Computed values

Crystal & Symmetry & Theory & Result \\
\hline
rhombohedral BaIrCu2 & R-3m, no. 166 & DFT (r2SCAN) & permittivity at 633 nm (ε1) 1.4; permittivity at 633 nm (ε2) 17 \\
monoclinic Li4MnHfO6 & C2, no. 5 & hybrid DFT (HSE06) & sizes of the largest moments within atomic spheres (Mn) 2.66 μB \\